formula; system; functional; remark; relaxation contribution to the Al 2p3/2 chemical shift with respect to the substrate peak [eV]
AlN(0001) surface with three F atoms per four surface Al atoms; "surface Al atom (bonded to F and 3 N; 1.7 Å below the adsorbate-free surface's top heavy atom; one of 3 alike) beside intact adsorbed acetylacetone (enol), areal coverage of 1.00 per square nanometer"; r²SCAN ΔSCF on r²SCAN+rVV10 geometries; "its lab check passed, but had no case like this; the slab has an unscreened polarization field; a bond of the surface opens"; 0.40